Computed values

Crystal; Space group; Case; Method; Result
Li3PrSb2; P-3m1; -; MGGAC; magnetic moment 0.36 Bohr magnetons per atom
CN; Pnnm; -; HSEsol; calculated direct band gap 6.027 eV
Y₄Au₃Zn; P4/mmm; -; DFT-LDA; density of states within about 0.4 eV of the Fermi energy 0.750 states/eV per atom
ZrNiCuAl; P-6m2; (11-20) surface, 4.1 Å film; r2SCAN meta-GGA; work function Φ 4.33 eV